First-principles data

| formula | symmetry | case | functional | remark | density of states within about 0.2 eV of the Fermi level [states/eV per atom] |
|---|---|---|---|---|---|
| AgAsCl6Cs | C2 | +1% uniaxial strain along [001] | PBEsol | doubtful: the average over energy may be far from the value at the Fermi level itself, and can even change the other way | 0.577 |